First-principles data

Calculations on helium trapped by the nitrogen vacancy in WN (tungsten mononitride) [#221] (He coordinated by 5 N) with r2SCAN meta-GGA yield a nearest He–N separation of 2.10 Å and a distance from He to the nearest ideal N lattice site (vacant) of 1.94 Å.